Simulation summary

## amorphous SiO2 with 4.1 OH per nm², reaction Mo(CO)6 → Mo(CO)5* + CO at a full inhibitor layer of 2,2,6,6-tetramethyl-3,5-heptanedione (enol) (bound by Hthd + OH* → C11H19O2* + H2O; 1.4 per nm²), 1.45 nm² cell
HSE06-D3(BJ)//r2SCAN+rVV10 results
remark: not checked against measurements; an unconfirmed saddle; one patch of a glass that a learned potential made; the reference layer relaxed to a lower form; the slab has a lower form
transition-state energy referenced to the reactants at infinite separation: 1.26 eV
reaction barrier from the adsorbed state: 1.86 eV
ΔE$_{TS}$, inhibited minus uninhibited surface, each at its best site: 1.01 eV

## Ruddlesden-Popper Sr3Ti2O7 with 2 Pb for Sr in 2 formula units, lowest arrangement found, stress-free, space group P-1
DD-PBE0 on r2SCAN+rVV10 geometries results
remark: not checked against measurements
calculated band gap E$_g$: 2.92 eV